{"compound": "C4Cl3CoO4Ge", "space_group": "R3", "system": "at 2 GPa", "method": "r2SCAN+D3(BJ)", "unit-cell parameter a [Å]": 9.413, "c lattice constant [Å]": 8.533, "crystal density [g cm⁻³]": 2.663, "mean NN distance [Å]": 1.498, "minimum first-shell distance around Cl [Å]": 2.152, "maximum distance from Cl to its first-shell neighbors [Å]": 2.152}
{"compound": "InAlB2N4", "space_group": "I-42m", "method": "DFT-LDA", "calculated lowest direct band-gap energy E_dir [eV]": 2.880}
{"compound": "Sr₂IrRhZn₄", "space_group": "Amm2", "system": "+2.25% shear strain between [001] and [100]", "method": "PET-MAD-S 1.6 (machine-learned potential)", "E_strain [meV/atom]": 0.691, "shear component of the stress tensor [GPa]": 0.463}
{"compound": "Sr₂YInTe₄", "space_group": "P2/m", "method": "TPSS", "remark": "doubtful: it includes the strain energy of another functional's geometry", "ΔHf [eV per atom]": -1.37}
{"compound": "palladosilicide (palladium silicide)", "system": "+1.5% uniaxial strain along [11-20]", "method": "r²SCAN", "N(E) within ~0.2 eV of EF [states/eV per atom]": 0.198, "E_strain [meV/atom]": 0.807, "axial stress under uniaxial loading (tensile positive) [GPa]": 1.289}
{"compound": "Co₆Sn₅Al", "space_group": "Cmmm", "system": "spins ferromagnetic", "method": "GGA-PBEsol", "N(E) within ~0.4 eV of EF [states/eV per atom]": 0.673, "spin polarisation near the Fermi level [%]": -40.20, "maximum site-projected spin moment [μB]": 0.712}
{"compound": "CuGaSiSe₄", "space_group": "Ama2", "method": "DFT-LDA", "remark": "doubtful: it includes the strain energy of another functional's geometry", "ΔHf [eV per atom]": -0.35}
{"compound": "Au6Cu5", "space_group": "Immm", "method": "GGA-PBEsol", "volume [Å³ per atom]": 15.0}
{"compound": "Sc₅Ag₄Al", "space_group": "P4/mmm", "system": "+0.75% biaxial strain in the (100) plane", "method": "TM", "N(E) within ~0.2 eV of EF [states/eV per atom]": 0.740}
{"compound": "Ba₆Re₂N₆O", "space_group": "R3̄", "system": "+1.6% biaxial strain in the (0001) plane", "method": "r²SCAN", "N(E) within ~0.4 eV of EF [states/eV per atom]": 0.491, "spin polarisation near the Fermi level [%]": -12.67, "maximum site-projected spin moment [μB]": 0.036}
{"compound": "NaBrF₆", "space_group": "R3̄m", "method": "HSE", "crystal density [g cm⁻³]": 2.842, "mean NN distance [Å]": 2.008, "unit-cell parameter a [Å]": 5.394, "c lattice constant [Å]": 15.09}
{"compound": "Mg₂BeCd₃Se₆", "space_group": "P3m1", "method": "GGA-PBEsol", "direction-averaged hole mass mh (harmonic mean) [m0]": 0.315}
{"compound": "C3HClTe3", "space_group": "P21/c", "method": "HSE06+D3(BJ)", "calculated band gap Eg [eV]": 1.52}
{"compound": "tetragonal TmAgTe₂", "method": "r2SCAN+SOC", "maximum site-projected spin moment [μB]": 1.571, "highest atom-resolved orbital moment mL in absolute value [μB]": 1.032}
{"compound": "Cs3BiO4", "space_group": "Imm2", "method": "r²SCAN", "calculated lowest direct band-gap energy E_dir [eV]": 2.512}
{"compound": "cesium uranate", "space_group": "I4/mmm", "system": "+1.5% biaxial strain in the (001) plane", "method": "r²SCAN", "static dielectric constant κ": 13.6}